DFT results

[rSCAN] InGaS2 (space group Pmn21) (remark: doubtful: it includes the strain energy of another functional's geometry): InS–GaS mixing energy (Pnnm endmembers as reference) = 14.02 meV atom⁻¹